{"formula": "Sc3AsSe2", "sg": "Immm", "xc": "DFT-r2SCAN", "CIELAB lightness": 51, "CIELAB a* (+ red, − green)": -3, "color parameter b*": -11, "C*": 11}
{"formula": "Zn2InGa4", "sg": "Immm", "xc": "DFT-r2SCAN", "CIELAB lightness": 94, "CIELAB a* (+ red, − green)": 0.00, "color parameter b*": 0.00, "C*": 0.00}
{"formula": "BaMg3Ga2", "sg": "Immm", "xc": "DFT-r2SCAN", "CIELAB lightness": 83, "CIELAB a* (+ red, − green)": -2, "color parameter b*": -2, "C*": 3}
{"formula": "MnPd4Pt", "sg": "Cmmm", "xc": "DFT-r2SCAN", "CIELAB lightness": 83, "CIELAB a* (+ red, − green)": 4, "color parameter b*": 0.00, "C*": 4}
{"formula": "TiCuGe", "sg": "Pnma", "xc": "DFT-r2SCAN", "CIELAB lightness": 75, "CIELAB a* (+ red, − green)": 2, "color parameter b*": 1, "C*": 2}
{"formula": "Sc4Ni3Zn", "sg": "P4/mmm", "xc": "DFT-r2SCAN", "CIELAB lightness": 66, "CIELAB a* (+ red, − green)": 0.00, "color parameter b*": -6, "C*": 6}
{"formula": "Pd5InBi", "sg": "P4/mmm", "xc": "DFT-r2SCAN", "CIELAB lightness": 85, "CIELAB a* (+ red, − green)": 1, "color parameter b*": 6, "C*": 6}
{"formula": "W3MoCr4", "sg": "P4/mmm", "xc": "DFT-r2SCAN", "CIELAB lightness": 81, "CIELAB a* (+ red, − green)": -1, "color parameter b*": -1, "C*": 2}
{"formula": "SrScAs", "sg": "I4/mmm", "xc": "r2SCAN+rVV10", "CIELAB lightness": 60, "CIELAB a* (+ red, − green)": -7, "color parameter b*": -11, "C*": 13}
{"formula": "Pd4CuIn", "sg": "C2/m", "xc": "DFT-r2SCAN", "CIELAB lightness": 81, "CIELAB a* (+ red, − green)": 0.00, "color parameter b*": 6, "C*": 6}
{"formula": "RuRh4Al5", "sg": "P4/mmm", "xc": "DFT-r2SCAN", "CIELAB lightness": 74, "CIELAB a* (+ red, − green)": 2, "color parameter b*": 4, "C*": 4}
{"formula": "Ca2RuPtN", "sg": "P4/mmm", "xc": "DFT-r2SCAN", "CIELAB lightness": 83, "CIELAB a* (+ red, − green)": 6, "color parameter b*": 14, "C*": 16}
{"formula": "CaGaSn", "sg": "P63/mmc", "xc": "DFT-r2SCAN", "CIELAB lightness": 81, "CIELAB a* (+ red, − green)": 1, "color parameter b*": 0.00, "C*": 1}
{"formula": "Y3CuIn3Ge2", "sg": "P-62m", "xc": "DFT-r2SCAN", "CIELAB lightness": 77, "CIELAB a* (+ red, − green)": 0.00, "color parameter b*": -5, "C*": 5}
{"formula": "Rh3Ge", "sg": "I4/mcm", "xc": "DFT-r2SCAN", "CIELAB lightness": 84, "CIELAB a* (+ red, − green)": 0.00, "color parameter b*": 2, "C*": 2}
{"formula": "LaRh6GeSb3", "sg": "P-6m2", "xc": "DFT-r2SCAN", "CIELAB lightness": 78, "CIELAB a* (+ red, − green)": -4, "color parameter b*": 3, "C*": 5}
{"formula": "Sc5Pt4Al", "sg": "P4/mmm", "xc": "DFT-r2SCAN", "CIELAB lightness": 75, "CIELAB a* (+ red, − green)": 0.00, "color parameter b*": 22, "C*": 22}
{"formula": "Sc2Rh12Si7", "sg": "P-3", "xc": "DFT-r2SCAN", "CIELAB lightness": 81, "CIELAB a* (+ red, − green)": -1, "color parameter b*": 5, "C*": 5}
{"formula": "Ba3Bi4O12", "sg": "Im-3m", "xc": "DFT-r2SCAN", "CIELAB lightness": 36, "CIELAB a* (+ red, − green)": -3, "color parameter b*": -8, "C*": 9}
{"formula": "Sr2Pd6Si", "sg": "R-3m", "xc": "DFT-r2SCAN", "CIELAB lightness": 76, "CIELAB a* (+ red, − green)": 1, "color parameter b*": 0.00, "C*": 1}
{"formula": "Pd2Pt8In", "sg": "C2/m", "xc": "DFT-r2SCAN", "CIELAB lightness": 88, "CIELAB a* (+ red, − green)": 0.00, "color parameter b*": 4, "C*": 4}
{"formula": "Sc8C3OS3", "sg": "R-3m", "xc": "DFT-r2SCAN", "CIELAB lightness": 64, "CIELAB a* (+ red, − green)": -5, "color parameter b*": -2, "C*": 5}
{"formula": "SnGe3", "sg": "P-4m2", "xc": "DFT-r2SCAN", "CIELAB lightness": 71, "CIELAB a* (+ red, − green)": 2, "color parameter b*": -3, "C*": 3}
{"formula": "Sr3Cu8Zn3", "sg": "Immm", "xc": "DFT-r2SCAN", "CIELAB lightness": 85, "CIELAB a* (+ red, − green)": 1, "color parameter b*": 9, "C*": 9}